DFT results

## zinc-blende GaAs [F-43m], Sb_{Ga} defect, charge state +1, 1 unpaired electron, free-carrier scattering neglected
HSE06 (partly with r²SCAN force constants) + T-matrix and Boltzmann transport results
remark: the same calculation in r2SCAN missed its lab check on dopants that give free carriers; the defect's scattering is probably a little low; leaves out scattering by the defect's spin or reorientation; from a small supercell, whose images affect the defect strongly
threshold defect concentration (lowering the lattice thermal conductivity at 300 K by 10%): 2.8e+18 cm⁻³
threshold defect concentration (lowering the lattice thermal conductivity at 300 K by 50%): 7.5e+19 cm⁻³

## CH3NH2(ads) on Rh(111)
RPBE//rev-vdW-DF2 results
remark: the same calculation in rev-vdW-DF2 missed its lab check on binding energies
harmonic free energy of adsorption at 10 Pa (200 °C): 0.66 eV
harmonic free energy of adsorption at 10 Pa (300 °C): 0.91 eV
harmonic free energy of adsorption at 10 Pa (400 °C): 1.15 eV